When the etch step Cl2(g) → Cl (on a further Ge) + Cl (on the site's neighbour Ge), with the surface's Ge-Ge and Ge-Ge parted, and Ge-H formed (the first reaction of Cl2 near the Ge-Ge back bond of (*Ge)3GeH) on H-terminated Ge(111) (one H per surface Ge atom) (1.25 nm² cell) is calculated with rev-vdW-DF2//r2SCAN+rVV10 (remark: r2SCAN+rVV10 missed its lab check on barriers; a lower path may exist; another bond may react more easily), the activation barrier (from the adsorbed state) is 0.25 eV, the transition-state energy (relative to the separated reactants) is -0.08 eV, the reverse barrier is 1.05 eV and the overall barrier (largest rise from any state to a later one) is 0.25 eV.

We ran r2SCAN+rVV10 on the reaction Si-H* + Ga(NMe2)3 → Si-Ga(NMe2)2* + HNMe2 (ligand exchange on a hydrogen-ended surface) on (2×1) dimer reconstruction of silicon (100) bearing one chemisorbed hydrogen atom on each dimer atom (1.18 nm² cell) (remark: not checked against measurements) and found that its activation barrier (from the adsorbed state) is 0.67 eV, its transition-state energy (relative to the separated reactants) is -0.02 eV, its reverse barrier (from the adsorbed products) is 1.70 eV and its overall barrier (largest rise from any state to a later one, desorption included) is 0.97 eV.

We ran HSE06-D3(BJ)//r2SCAN+rVV10 with a CCSD(T) cluster correction on the reaction O-SiHCl(OH)* + H2O → O-SiH(OH)2* + HCl (co-reactant's ligand exchange; following O-H* + SiHCl3 → O-SiHCl2* + HCl and then O-SiHCl2* + H2O → O-SiHCl(OH)* + HCl; the grafted Si is bonded to one O of the surface) on α-cristobalite SiO2(101) with 4.9 single silanols per nm² (1.63 nm² cell) (remark: r2SCAN+rVV10 missed its lab check on barriers; a higher saddle may lie on the way) and found that its activation barrier (largest rise from a minimum to a saddle) is 1.12 eV, its transition-state energy (relative to the separated reactants) is 0.38 eV and its reverse barrier (largest rise from a minimum to a saddle) is 0.82 eV.

We ran r2SCAN+rVV10 on the reaction GeH4(g) + H* → GeH3* + H2(g) (exchange with a surface group; the molecule's H atom bonds to the surface group's H atom, and the rest of the molecule stays on the surface) at a surface Ga atom on GaN (0001) face covered with adsorbed hydrogen (H on three top atoms in four, 1.05 nm² cell) (remark: not checked against measurements) and found that its activation barrier (from the adsorbed state) is 0.98 eV, its transition-state energy (relative to the separated reactants) is 0.32 eV and its reverse barrier (from the adsorbed products) is 0.71 eV.

When the etch step (*N)SiF3 + Cl(g) → *N• + SiClF3(g) (Cl• breaking the last Si-N back bond, from the Si side; once the site has reacted with 2 HF) on β-Si$_{3}$N$_{4}$(0001) with F and NH coverages of 6.0 and 6.0 nm⁻², respectively (1.50 nm² cell) is calculated with HSE06-D3(BJ)//r2SCAN+rVV10 (remark: this method missed its lab check on barriers; semilocal DFT tends to lower or remove radicals' barriers), the activation barrier (from the adsorbed state) is 0.74 eV and the reverse barrier (from the adsorbed products) is 0.49 eV.

We ran RPBE//r2SCAN+rVV10 on the etch step *AlF2 + *O + HF(g) + H2O(g) → *AlF2-F + *O-H + H2O(g) (HF splitting its H-F bond over AlF2 and O, with H2O as the proton's relay) on fluorinated α-Al$_{2}$O$_{3}$(0001) with surface densities of 5.1 nm⁻² terminal F and 5.1 nm⁻² bridging F (1.37 nm² cell) (remark: not checked against measurements; a barrierless path may exist; a better way to the gas may need less; a higher saddle may lie on the way; no saddle was found; other bonds change too; the product isn't quite the equation's) and found that its activation barrier (from the start of the path) is 1.26 eV.

We ran HSE06-D3(BJ)//r2SCAN+rVV10 with a CCSD(T) cluster correction on the reaction I* + H* → HI(g) (recombinative desorption) at two bonded surface atoms (Si-I and Ge-H) on otherwise H-terminated Si(110) (1.25 nm² cell) (remark: r2SCAN+rVV10 missed its lab check on barriers; the saddle may be that of another motion) and found that its activation barrier is 2.67 eV, its reverse barrier (from the adsorbed products) is 0.03 eV and its overall barrier (largest rise from any state to a later one, desorption included) is 2.84 eV.

We ran PBE0-D3(BJ) on r2SCAN+rVV10 geometries on the reaction Ti-O + CH3OH → Ti-OCH3 + H-O of one molecule with one Ti-O bond in TiO$_{2}$ in the amorphous state (at one 1.97 Å bond picked as typical, with the attacked Ti bonded to 6 O, and the leaving O to 3 Ti at angles of 102° and 145° to the bond) (remark: barely checked against measurements; a learned potential made the glass; other bonds change too; probably about 0.2 eV too low, to judge by coupled cluster on molecules; the search is unsure in glasses with a metal; includes the molecule's move from another atom, where it may react more easily; the attacked bond doesn't fully break) and found that its activation barrier (from the molecule's lowest state beside the bond) is 1.67 eV.